{"formula": "In2Rh", "sg": "Pnma", "xc": "WC", "remark": "doubtful: it includes the strain energy of another functional's geometry", "relative energy vs. the Fm-3m polymorph [meV atom⁻¹]": -31.15}